DFT results

| crystal | space group | method | result |
|---|---|---|---|
| Li2PaTe3 | C2/m | r²SCAN+rVV10 | ⟨V_Bader⟩(Li) 4.3 Å^3; ⟨V_Bader⟩(Pa) 23.0 Å^3; ⟨V_Bader⟩(Te) 46.7 Å^3 |
| La4AgGa2 | R-3m | r2SCAN | ⟨V_Bader⟩(La) 27.8 Å^3; ⟨V_Bader⟩(Ag) 28.0 Å^3; ⟨V_Bader⟩(Ga) 35.1 Å^3 |
| Pd4Cu7Au | P-3m1 | r2SCAN | ⟨V_Bader⟩(Pd) 15.6 Å^3; ⟨V_Bader⟩(Cu) 11.2 Å^3; ⟨V_Bader⟩(Au) 17.6 Å^3 |
| Ca2P | I4/mmm | r²SCAN+rVV10 | ⟨V_Bader⟩(Ca) 15.6 Å^3; ⟨V_Bader⟩(P) 41.0 Å^3 |
| C10H7N3S2 | P2_1/m | r²SCAN+rVV10 | ⟨V_Bader⟩(C) 10.3 Å^3; ⟨V_Bader⟩(H) 6.2 Å^3; ⟨V_Bader⟩(N) 17.3 Å^3; ⟨V_Bader⟩(S) 24.9 Å^3 |
| ilmenite NaBiO3 | - | r2SCAN | ⟨V_Bader⟩(Na) 8.6 Å^3; ⟨V_Bader⟩(Bi) 13.2 Å^3; ⟨V_Bader⟩(O) 16.6 Å^3 |
| BaSrCd2F8 | I-4 | r2SCAN | ⟨V_Bader⟩(Ba) 22.9 Å^3; ⟨V_Bader⟩(Sr) 16.4 Å^3; ⟨V_Bader⟩(Cd) 14.9 Å^3; ⟨V_Bader⟩(F) 14.9 Å^3 |
| alpha-BaCr2O7 | - | r2SCAN | ⟨V_Bader⟩(Ba) 24.1 Å^3; ⟨V_Bader⟩(Cr) 7.3 Å^3; ⟨V_Bader⟩(O) 17.3 Å^3 |